Simulation summary

LaTiGe(1 0 0) (P4/nmm), t$_{film}$ = 8.2 Å
functional: HSE06 hybrid DFT
magnetic moment: 0.36 μB/atom

Pd$_2$AgSb(1 1 0) (Fm-3m), t$_{film}$ = 9.1 Å
functional: r2SCAN+SOC
surface energy: 0.79 J m-2

NbOCl2Br (C2), S substituting for Br, 1 in 6
functional: r2SCAN+D3(BJ)-ATM
net spin magnetic moment per cell: 1 μB
maximum atom-resolved spin moment: 0.649 μB

SrAg$_3$Al$_2$ (P6/mmm)
functional: DFT (PBEsol)
density of states within about 0.4 eV of the Fermi energy: 0.466 states/eV per atom
Hill shear modulus: 30.68 GPa
VRH-averaged elastic modulus E: 81.23 GPa
C$_{11}$: 103.2 GPa
C$_{12}$: 57.99 GPa
C$_{13}$: 59.89 GPa